Computed values

At the r2SCAN shifted to the HSE06 gap level, Mg₃TcH₇ in No. 194 shows a photon energy hν at the 1 per micron onset of direct absorption of 3.93 eV, a theoretical blueshift of the absorption onset from the bandgap of 0.13 eV, a photon energy hν at the 10 per micron onset of direct absorption of 4.15 eV, an α_dir(589 nm) of 0.00 per μm and an ideal solar cell efficiency for a 0.5 μm thick absorber with direct absorption only of 0.1 %.

At the r2SCAN shifted to the HSE06 gap+SOC level, Tl₂SrMgCl₆ in No. 148 shows a photon energy hν at the 1 per micron onset of direct absorption of 4.93 eV, a theoretical blueshift of the absorption onset from the bandgap of 0.01 eV, a photon energy hν at the 10 per micron onset of direct absorption of 5.03 eV, an α_dir(589 nm) of 0.00 per μm and an ideal solar cell efficiency for a 0.5 μm thick absorber with direct absorption only of 0.0 %.

At the r2SCAN+U shifted to the HSE06 gap level, Sr₂Cu₂FeAlO₇ in No. 46 shows a photon energy hν at the 1 per micron onset of direct absorption of 3.57 eV, a theoretical blueshift of the absorption onset from the bandgap of 0.07 eV, a photon energy hν at the 10 per micron onset of direct absorption of 3.59 eV, an α_dir(589 nm) of 0.00 per μm and an ideal solar cell efficiency for a 0.5 μm thick absorber with direct absorption only of 1.0 %.

According to r2SCAN+U shifted to the HSE06 gap, SrCaCo(PO4)2 in P-1 has a photon energy hν at the 1 per micron onset of direct absorption of 5.16 eV, a theoretical blueshift of the absorption onset from the bandgap of 0.36 eV, a photon energy hν at the 10 per micron onset of direct absorption of 7.78 eV, an α_dir(589 nm) of 0.00 per μm and an ideal solar cell efficiency for a 0.5 μm thick absorber with direct absorption only of 0.0 %.

At the r2SCAN shifted to the HSE06 gap level, NiAs-type baria in No. 194 shows a photon energy hν at the 1 per micron onset of direct absorption of 3.88 eV, a theoretical blueshift of the absorption onset from the bandgap of 0.07 eV, a photon energy hν at the 10 per micron onset of direct absorption of 4.97 eV, an α_dir(589 nm) of 0.00 per μm and an ideal solar cell efficiency for a 0.5 μm thick absorber with direct absorption only of 0.1 %.

At the r2SCAN+rVV10 shifted to the HSE06 gap level, C₁₄H₁₁NO₂ in No. 2 shows a photon energy hν at the 1 per micron onset of direct absorption of 3.65 eV, a theoretical blueshift of the absorption onset from the bandgap of 0.09 eV, a photon energy hν at the 10 per micron onset of direct absorption of 4.78 eV, an α_dir(589 nm) of 0.00 per μm and an ideal solar cell efficiency for a 0.5 μm thick absorber with direct absorption only of 0.6 %.

According to r2SCAN+rVV10 shifted to the HSE06 gap, Tl2ErInI6 in R3 (remark: 4f levels left out) has a photon energy hν at the 1 per micron onset of direct absorption of 3.30 eV, a theoretical blueshift of the absorption onset from the bandgap of 0.14 eV, a photon energy hν at the 10 per micron onset of direct absorption of 3.42 eV, an α_dir(589 nm) of 0.00 per μm and an ideal solar cell efficiency for a 0.5 μm thick absorber with direct absorption only of 2.2 %.

According to r2SCAN shifted to the HSE06 gap, SrAgF4 in I4/mcm has a photon energy hν at the 1 per micron onset of direct absorption of 3.21 eV, a theoretical blueshift of the absorption onset from the bandgap of 0.05 eV, a photon energy hν at the 10 per micron onset of direct absorption of 3.21 eV, an α_dir(589 nm) of 0.00 per μm and an ideal solar cell efficiency for a 0.5 μm thick absorber with direct absorption only of 0.7 %.

At the r2SCAN shifted to the HSE06 gap level, Ca2(CO3)F2 in Pbcn shows a photon energy hν at the 1 per micron onset of direct absorption of 7.44 eV, a theoretical blueshift of the absorption onset from the bandgap of 0.05 eV, a photon energy hν at the 10 per micron onset of direct absorption of 8.46 eV, an α_dir(589 nm) of 0.00 per μm and an ideal solar cell efficiency for a 0.5 μm thick absorber with direct absorption only of 0.0 %.

At the r2SCAN shifted to the HSE06 gap level, Na4Nd3TmS8 in R-3m (remark: 4f levels left out) shows a photon energy hν at the 1 per micron onset of direct absorption of 3.65 eV, a theoretical blueshift of the absorption onset from the bandgap of 0.61 eV, a photon energy hν at the 10 per micron onset of direct absorption of 3.79 eV, an α_dir(589 nm) of 0.00 per μm and an ideal solar cell efficiency for a 0.5 μm thick absorber with direct absorption only of 1.0 %.

According to r2SCAN shifted to the HSE06 gap, NaPaNp₂O₈ in No. 5 has a photon energy hν at the 1 per micron onset of direct absorption of 3.32 eV, a theoretical blueshift of the absorption onset from the bandgap of 0.13 eV, a photon energy hν at the 10 per micron onset of direct absorption of 4.77 eV, an α_dir(589 nm) of 0.00 per μm and an ideal solar cell efficiency for a 0.5 μm thick absorber with direct absorption only of 1.8 %.

At the r2SCAN+rVV10 shifted to the HSE06 gap level, C₁₅H₁₄Cl₂CuN₆O₂ in No. 2 shows a photon energy hν at the 1 per micron onset of direct absorption of 3.62 eV, a theoretical blueshift of the absorption onset from the bandgap of 0.57 eV, a photon energy hν at the 10 per micron onset of direct absorption of 4.87 eV, an α_dir(589 nm) of 0.00 per μm and an ideal solar cell efficiency for a 0.5 μm thick absorber with direct absorption only of 0.9 %.

According to r2SCAN+U shifted to the HSE06 gap, inverse spinel nickel(II) aluminate in No. 74 has a photon energy hν at the 1 per micron onset of direct absorption of 4.71 eV, a theoretical blueshift of the absorption onset from the bandgap of 0.68 eV, a photon energy hν at the 10 per micron onset of direct absorption of 5.23 eV, an α_dir(589 nm) of 0.00 per μm and an ideal solar cell efficiency for a 0.5 μm thick absorber with direct absorption only of 0.0 %.

At the r2SCAN+rVV10 shifted to the HSE06 gap level, K2TeBr2Cl4 in I4/m shows a photon energy hν at the 1 per micron onset of direct absorption of 3.34 eV, a theoretical blueshift of the absorption onset from the bandgap of 0.37 eV, a photon energy hν at the 10 per micron onset of direct absorption of 3.38 eV, an α_dir(589 nm) of 0.00 per μm and an ideal solar cell efficiency for a 0.5 μm thick absorber with direct absorption only of 1.8 %.

According to r2SCAN+rVV10 shifted to the HSE06 gap, LaGdH₂I₄ in No. 187 has a photon energy hν at the 1 per micron onset of direct absorption of 3.81 eV, a theoretical blueshift of the absorption onset from the bandgap of 0.12 eV, a photon energy hν at the 10 per micron onset of direct absorption of 4.57 eV, an α_dir(589 nm) of 0.00 per μm and an ideal solar cell efficiency for a 0.5 μm thick absorber with direct absorption only of 0.3 %.

At the r2SCAN shifted to the HSE06 gap level, Ba₃SrTa₂O₉ in No. 164 shows a photon energy hν at the 1 per micron onset of direct absorption of 5.27 eV, a theoretical blueshift of the absorption onset from the bandgap of 0.30 eV, a photon energy hν at the 10 per micron onset of direct absorption of 5.52 eV, an α_dir(589 nm) of 0.00 per μm and an ideal solar cell efficiency for a 0.5 μm thick absorber with direct absorption only of 0.0 %.

According to r2SCAN shifted to the HSE06 gap, Ba₃Y₂O₆ in No. 139 has a photon energy hν at the 1 per micron onset of direct absorption of 4.66 eV, a theoretical blueshift of the absorption onset from the bandgap of 0.67 eV, a photon energy hν at the 10 per micron onset of direct absorption of 5.41 eV, an α_dir(589 nm) of 0.00 per μm and an ideal solar cell efficiency for a 0.5 μm thick absorber with direct absorption only of 0.0 %.

According to r2SCAN shifted to the HSE06 gap+SOC, PbUO₄ (lead uranate) in No. 15 has a photon energy hν at the 1 per micron onset of direct absorption of 3.43 eV, a theoretical blueshift of the absorption onset from the bandgap of 0.09 eV, a photon energy hν at the 10 per micron onset of direct absorption of 4.11 eV, an α_dir(589 nm) of 0.00 per μm and an ideal solar cell efficiency for a 0.5 μm thick absorber with direct absorption only of 1.6 %.

According to r2SCAN+U shifted to the HSE06 gap, CaMg₆MnO₈ in No. 123 has a photon energy hν at the 1 per micron onset of direct absorption of 5.05 eV, a theoretical blueshift of the absorption onset from the bandgap of 1.11 eV, a photon energy hν at the 10 per micron onset of direct absorption of 6.20 eV, an α_dir(589 nm) of 0.00 per μm and an ideal solar cell efficiency for a 0.5 μm thick absorber with direct absorption only of 0.0 %.

According to r2SCAN shifted to the HSE06 gap, HoHP₄O₁₂ in No. 14 (remark: 4f levels left out) has a photon energy hν at the 1 per micron onset of direct absorption of 8.40 eV, a theoretical blueshift of the absorption onset from the bandgap of 0.68 eV, a photon energy hν at the 10 per micron onset of direct absorption of 9.08 eV, an α_dir(589 nm) of 0.00 per μm and an ideal solar cell efficiency for a 0.5 μm thick absorber with direct absorption only of 0.0 %.

According to r2SCAN+rVV10 shifted to the HSE06 gap, CsNaHgS₂ in No. 67 has a photon energy hν at the 1 per micron onset of direct absorption of 3.83 eV, a theoretical blueshift of the absorption onset from the bandgap of 0.36 eV, a photon energy hν at the 10 per micron onset of direct absorption of 4.12 eV, an α_dir(589 nm) of 0.00 per μm and an ideal solar cell efficiency for a 0.5 μm thick absorber with direct absorption only of 0.2 %.

According to r2SCAN+U shifted to the HSE06 gap, SrMnGe₂O₆ in No. 15 has a photon energy hν at the 1 per micron onset of direct absorption of 3.86 eV, a theoretical blueshift of the absorption onset from the bandgap of 0.91 eV, a photon energy hν at the 10 per micron onset of direct absorption of 5.35 eV, an α_dir(589 nm) of 0.00 per μm and an ideal solar cell efficiency for a 0.5 μm thick absorber with direct absorption only of 0.9 %.

According to r2SCAN shifted to the HSE06 gap, BaAlB₄O₈(OH)·H₂O in No. 15 has a photon energy hν at the 1 per micron onset of direct absorption of 7.73 eV, a theoretical blueshift of the absorption onset from the bandgap of 0.45 eV, a photon energy hν at the 10 per micron onset of direct absorption of 8.58 eV, an α_dir(589 nm) of 0.00 per μm and an ideal solar cell efficiency for a 0.5 μm thick absorber with direct absorption only of 0.0 %.

According to r2SCAN shifted to the HSE06 gap, Na₂GeOS₂ in No. 36 has a photon energy hν at the 1 per micron onset of direct absorption of 4.17 eV, a theoretical blueshift of the absorption onset from the bandgap of 0.48 eV, a photon energy hν at the 10 per micron onset of direct absorption of 4.65 eV, an α_dir(589 nm) of 0.00 per μm and an ideal solar cell efficiency for a 0.5 μm thick absorber with direct absorption only of 0.0 %.

At the r2SCAN shifted to the HSE06 gap level, CaMg2MoN4 in Pmn21 shows a photon energy hν at the 1 per micron onset of direct absorption of 4.29 eV, a theoretical blueshift of the absorption onset from the bandgap of 0.16 eV, a photon energy hν at the 10 per micron onset of direct absorption of 4.31 eV, an α_dir(589 nm) of 0.00 per μm and an ideal solar cell efficiency for a 0.5 μm thick absorber with direct absorption only of 0.0 %.

According to r2SCAN shifted to the HSE06 gap, paraelectric barium aluminum oxide has a photon energy hν at the 1 per micron onset of direct absorption of 6.46 eV, a theoretical blueshift of the absorption onset from the bandgap of 0.85 eV, a photon energy hν at the 10 per micron onset of direct absorption of 7.02 eV, an α_dir(589 nm) of 0.00 per μm and an ideal solar cell efficiency for a 0.5 μm thick absorber with direct absorption only of 0.0 %.

According to r2SCAN+rVV10 shifted to the HSE06 gap, C₁₄H₁₈CoN₁₂O₈ in No. 2 has a photon energy hν at the 1 per micron onset of direct absorption of 3.25 eV, a theoretical blueshift of the absorption onset from the bandgap of 0.03 eV, a photon energy hν at the 10 per micron onset of direct absorption of 3.30 eV, an α_dir(589 nm) of 0.00 per μm and an ideal solar cell efficiency for a 0.5 μm thick absorber with direct absorption only of 2.4 %.

According to r2SCAN shifted to the HSE06 gap, Ca₂YPaO₆ in No. 146 has a photon energy hν at the 1 per micron onset of direct absorption of 5.59 eV, a theoretical blueshift of the absorption onset from the bandgap of 0.15 eV, a photon energy hν at the 10 per micron onset of direct absorption of 6.23 eV, an α_dir(589 nm) of 0.00 per μm and an ideal solar cell efficiency for a 0.5 μm thick absorber with direct absorption only of 0.0 %.

According to r2SCAN+rVV10 shifted to the HSE06 gap, RbHS₃ in No. 4 has a photon energy hν at the 1 per micron onset of direct absorption of 3.01 eV, a theoretical blueshift of the absorption onset from the bandgap of 0.02 eV, a photon energy hν at the 10 per micron onset of direct absorption of 3.27 eV, an α_dir(589 nm) of 0.00 per μm and an ideal solar cell efficiency for a 0.5 μm thick absorber with direct absorption only of 4.3 %.

According to r2SCAN+rVV10 shifted to the HSE06 gap, Rb₂SrPbCl₆ in No. 14 has a photon energy hν at the 1 per micron onset of direct absorption of 5.49 eV, a theoretical blueshift of the absorption onset from the bandgap of 0.09 eV, a photon energy hν at the 10 per micron onset of direct absorption of 5.60 eV, an α_dir(589 nm) of 0.00 per μm and an ideal solar cell efficiency for a 0.5 μm thick absorber with direct absorption only of 0.0 %.

According to r2SCAN shifted to the HSE06 gap, TlSi₃BO₈ in No. 2 has a photon energy hν at the 1 per micron onset of direct absorption of 5.78 eV, a theoretical blueshift of the absorption onset from the bandgap of 0.03 eV, a photon energy hν at the 10 per micron onset of direct absorption of 6.08 eV, an α_dir(589 nm) of 0.00 per μm and an ideal solar cell efficiency for a 0.5 μm thick absorber with direct absorption only of 0.0 %.

According to r2SCAN shifted to the HSE06 gap, Cs₂GeF₄ in No. 11 has a photon energy hν at the 1 per micron onset of direct absorption of 5.90 eV, a theoretical blueshift of the absorption onset from the bandgap of 0.06 eV, a photon energy hν at the 10 per micron onset of direct absorption of 5.91 eV, an α_dir(589 nm) of 0.00 per μm and an ideal solar cell efficiency for a 0.5 μm thick absorber with direct absorption only of 0.0 %.